{"formula": "Ti3AlC(001)/m-HfO2(001)/Ti3AlC(001) MIM structure", "case": "Ti atom (bonded to 1 H at 2.03 Å, 2 C at 2.10 to 2.11 Å and 2 Al at 2.80 to 2.96 Å; bonded to the added H; 4.1 Å into the electrode from the electrode's outer plane) at interstitial H (4.1 Å into the electrode from the electrode's outer plane) in a stack", "xc": "r2SCAN ΔSCF", "remark": "atoms' shifts narrowly missed their lab check; one small model of the interface; the stack's own moments are left out", "core-level Ti 2p binding-energy shift (relative to the same atom without the defect) [eV]": -0.03}
{"formula": "amorphous HfO2 with 6.7×10¹⁴ OH/cm²", "case": "reaction Hf(NMe2)4 → HfC8H24N4(H)* (in which the surface's O-H bond parts, with what it took from the surface in brackets; Hf(NMe2)4 = tetrakis(dimethylamido)hafnium) at a full inhibitor layer of ethanethiol (bound by EtSH + OH* → C2H5S* + H2O; 3.3 per nm²), less one molecule per cell,, 1.19 nm² of surface per supercell", "xc": "HSE06-D3(BJ)//r2SCAN+rVV10", "remark": "not checked against measurements; one patch of a glass that a learned potential made", "reaction energy (from the separated reactants to the adsorbed products) [eV]": -2.10}
{"formula": "α-cristobalite SiO2(101) with 4.9 Q³ silanols/nm²", "case": "C atom (in C12H15HfS; bonded to 3 H and C; one of 2 alike) of the adsorbed product of the step O-Hf(MeCp)2(OMe)* + H2S → O-Hf(MeCp)2(SH)* + MeOH (earlier: Hf(MeCp)2Me(OMe) binds at O-H and loses Me as CH4), at a coverage of 0.61/nm²", "xc": "HSE06 ΔSCF on r2SCAN+rVV10 geometries", "remark": "not checked against measurements; the product may have lower forms", "core-level C 1s binding-energy shift (relative to C bonded to 3 H and C in gaseous Hf(MeCp)2Me(OMe)) [eV]": -0.12}
{"formula": "zinc-blende CdS", "sg": "F-43m", "case": "Zr on Cd's site, with the pure elements as reservoirs", "xc": "r2SCAN with HSE06 band edges", "remark": "not checked against measurements", "formation energy with Fermi level in mid gap [eV]": -2.26, "most stable charge with Fermi level in mid gap [e]": 2}